PBE+U gives ZnCo<sub>3</sub>Eu<sub>3</sub> (Cmcm, No. 63) a magnetization M of 2.71 μ_B/atom.
GGA-PBEsol predicts that CCoTS (Fmm2, No. 42) (uniaxial [001] strain of +3%, laterally clamped) has a magnetization M of 0.00 μ_B/atom.
GGA-PBEsol predicts that Mn<sub>2</sub>HfSr<sub>3</sub>O<sub>9</sub> (P4mm, No. 99) ((001) in-plane biaxial strain of -2.25%, no out-of-plane cell relaxation) has a magnetization M of 0.01 μ_B/atom.
LDA gives MnBi2SnO6 (Cm) a magnetization M of 0.46 μ_B/atom.
GGA-PBEsol gives CoNiSi (Amm2) a magnetization M of 0.16 μ_B/atom.
GGA-PBEsol predicts that PdCo<sub>3</sub> (Imm2, No. 44) (uniaxial [100] strain of -2%) has a magnetization M of 1.36 μ_B/atom.
GGA-PBE gives Sr2HfRuO6 (C2/m) (-0.5% biaxial strain in the (100) plane) a magnetization M of 0.20 μ_B/atom.
PBE+U gives Cu<sub>10</sub>GdP<sub>4</sub> (C2/m, No. 12) a magnetization M of 0.48 μ_B/atom.
WC predicts that spinel cadmium chromium selenide (Fd-3m, No. 227) (uniaxial [111] strain of +1%) has a magnetization M of 0.86 μ_B/atom. Experimentally, unstrained CdCr2Se4 (spinel, Fd-3m) has a saturation moment per atom of 0.86 μB (4.2 K).
revTPSS gives Cu3Co (Imm2) a magnetization M of 0.33 μ_B/atom.
TPSS predicts that a two-dimensional crystal of GeCrTe<sub>3</sub> (biaxial in-plane strain ε = +2.4%) has a magnetization M of 0.60 μ_B/atom.
r²SCAN predicts that Ni<sub>4</sub>LiNa<sub>3</sub>F<sub>12</sub> (Pm, No. 6) has a magnetization M of 0.00 μ_B/atom.